Calculated properties

We ran r²SCAN on magnesium replacing zinc in zinc-blende ZnSe (No. 216) (neutral) and found that its distance from Mg to Se (the 4 nearest Se) is 2.54 Å and its stretching force constant between Mg and Se (the 4 nearest Se) is 4.4 eV/Å².